Calculated properties

When delta-TiH2 (Fm-3m, No. 225) is calculated with GGA-PBE, the lattice parameter along the a axis is 4.423 Å, the D_calc is 3.830 g/cc, the average nearest-neighbor distance ⟨d_NN⟩ is 1.915 Å, the minimum first-shell coordination distance d_min of Ti is 1.915 Å and the maximum first-shell bond length around titanium is 1.915 Å. In experiments on it, a = 4.454 Å (high-temperature form, above 37 C) and the density is 3.738 g/cm³ (fcc, X-ray density).

When MgZn5O6 (P3m1, No. 156) (uniaxial [1-100] strain of -1%) is calculated with HSE06@PBE, the calculated E_g^dir is 2.791 eV.

When Pt2SSe3 (P1, No. 1) is calculated with optB88-vdW (remark: doubtful: it relaxed to a cell whose proportions differ from the given one's by over 8%), the electronic density of states near the Fermi level (within about 0.4 eV) is 0.179 states/eV per atom and the total energy with respect to the Pm-ordered phase is 0.313 meV atom⁻¹.

We ran PBE+D3(BJ) on Bi2Te3-type In2Te3 (R-3m, No. 166) and found that its D_calc is 6.785 g/cc, its average nearest-neighbor distance ⟨d_NN⟩ is 2.951 Å, its lattice parameter along the a axis is 4.286 Å, its c is 28.27 Å and its minimum nearest-neighbour distance for In is 2.906 Å. As measured, it has a = 4.27, c = 29.65 Å (tetradymite type, high-pressure phase). As measured, In2Te3 (α, ordered-vacancy zincblende type, F-43m) has a density of 5.79 g/cm³ (probably mixture of two ordered phases).

When Sn3PtS6Se2 (Cm, No. 8) (P = 3 GPa) is calculated with PBE+D3(BJ), the directionally averaged hole effective mass (harmonic mean) is 0.496 m_e.

When HfZr3Se8 (P-4m2, No. 115) (P = 1 GPa) is calculated with DFT-LDA, the calculated band-gap energy is 0.2 eV.

We ran optB88-vdW on ReSSe (P-6m2) and found that its formation enthalpy is -0.3 eV/atom.

We ran GGA-PBEsol on MgZnTe2 (P3m1, No. 156) (ε_biax = -2.4% in the (0001) plane) and found that its strain along the (0001) plane normal is 1.652 %.

When YNiFeO4 (P-1, No. 2) is calculated with PBE+U, the largest local spin magnetic moment μ_spin is 4.230 μB.

We ran GGA-PBEsol on Sc3Al2N5 (Immm, No. 71) (ε_biax = -1% in the (001) plane) and found that its calculated band-gap energy is 0.3 eV.

When Co2PtPd (Cmmm) (spins alternating (100) planes) is calculated with GGA-PBE, the atomic volume is 13 Å^3/atom.

We ran GGA-PBE on CoZr3Ni2Si3 (P3m1) and found that its atomic volume is 17 Å^3/atom.

We ran PET-OMat-S (machine-learned potential) on Sb4TeSe (P-3m1) (+1.5% uniaxial strain along [0001]) and found that its atomic volume is 31 Å^3/atom.

We ran GGA-PBE on T-La2CuO4 (I4/mmm) (+2.4% biaxial strain in the (110) plane) and found that its electronic density of states near the Fermi level (within about 0.2 eV) is 0.164 states/eV per atom, its total energy per atom referenced to zero strain is 10.59 meV atom⁻¹ and its mean biaxial stress (tension positive) is 4.994 GPa.

When ilmenite-type ZnGeO3 (R-3) is calculated with GGA-PBE, the calculated E_g^dir is 2.595 eV.

We ran rigid-ion Morse (force field) on Ruddlesden-Popper Sr2TiO4 (I4/mmm) (at 5 GPa) and found that its lowest zone-center optical phonon frequency (negative if imaginary) is 114.6 cm-1.